Calculated properties

At the HISS level, technetium replacing indium in indium phosphide (μ$_{tot}$(q = +1) = 1 μB, μ$_{tot}$(q = 0) = 0 μB) (remark: such values missed their lab check) shows a luminescence band width at 0 K for capture of an electron by the defect with charge +1 of 0.13 eV and an emission linewidth at 0 K for hole capture by the 0 charge state of 0.12 eV.

According to HSE06 ΔSCF on r2SCAN+rVV10 geometries, a B atom (in BClHO; bonded to O and Cl, and to O of the surface) of the adsorbed product of the step O-BCl2* + H2O → O-BCl(OH)* + HCl (earlier: BCl3 binds at O-H and loses Cl as HCl) on amorphous InGaZnO$_4$ bearing 6.9 OH groups per square nanometer (at a coverage of 0.86/nm²) (remark: not checked against measurements; one small patch, and a learned potential made the glass; the surface is metastable, as it has a lower form; the product may have lower forms) has a ΔE$_B$(B 1s) relative to B bound to 3 Cl in BCl$_3$(g) of -3.20 eV.

According to r2SCAN on HSE06 geometries, niobium replacing hafnium adjacent to lanthanum replacing hafnium in monoclinic hafnia (charge +1, spin 1/2, about C1 symmetry, nucleus: Hf with 7 O at 2.00 to 2.42 Å, 2.2 Å from the atom with the most spin) (remark: the isotropic part lacks core polarization) has a Hf-177 isotropic HFCC of -21.1 MHz and a ¹⁷⁷Hf dipolar HFC A$_{dip}$ (A∥ = A$_{iso}$ + 2A_dip) of -0.99 MHz.

At the rev-vdW-DF2 level, AlH(CH3) adsorbed on Al-terminated Al3Ta(110) precovered with 5.7 I per nm² (1.4 nm² cell) (remark: the layer rearranges into a higher form than its reference, and a lower one may exist; an adsorbed state may be short-lived) shows a length of the Al–H bond in the adsorbed state of 1.89 Å.

At the HISS level, an O dangling bond (backed by two Al) with F in place of the O near the interface of amorphous Al2O3 on monolayer MoS2 (within non-crystalline Al$_2$O$_3$, 2.1 Å from interface no. 2) (remark: one site in one model; not checked against measurements) shows a passivation reaction energy (negative if exothermic) exchanging atoms with F2 molecules and O2 molecules (Fermi level at mid-gap of monolayer MoS2) of -3.30 eV.

At the DFT-r2SCAN level, an O atom (bonded to 3 Ga; to 2 Ga without the defect; 3.53 Å from the defect) at an O vacancy with one H 2.5 Å away (charge +1; as H on metal; the missing O was bonded to 3 Ga; the metals nearest to the vacant site are Ga at 1.8 Å, Ga at 2.2 Å, Ga at 2.3 Å, Zn at 2.8 Å and Ga at 3.1 Å) in amorphous In-Ga-Zn-O (In:Ga:Zn = 1:4:1) (remark: such values missed their lab check; a learned potential made the glass) shows a ¹⁷O QCC (C_Q) of -5.51 MHz and a quadrupolar asymmetry parameter η$_Q$ of 0.76.

At the LDA on r2SCAN+rVV10 geometries level, a (10$\bar{1}$0) slab in vacuum with 6 cation layers cleaved from bulk wurtzite AlN (space group P6_3mc) (3×2 cell, bare, 1 Ga_Al per 92 Å² cell, dopants in the outermost cation layer) (remark: the same calculation in r2SCAN+rVV10 missed its lab check) shows an energy change on moving Ga from the film's middle to the site, negative if favorable of -0.329 eV per Ga.

According to HISS + one-dimensional multiphonon theory with HSE06 coupling, Cd on Ga's site next to a vacancy of Ga in wurtzite GaN in P63mc (net spin 0 μB at charge 0 and 1 μB at charge -1, in a metastable form at charge -1) (remark: the same atoms are lower as another defect; a lower electronic state was found; from an extrapolated curve; other routes probably dominate; such values missed their lab check badly, and real capture can be far faster) has a direct multiphonon-emission cross section for valence-band hole capture at room temperature, q = -1 of 4.3e-18 cm².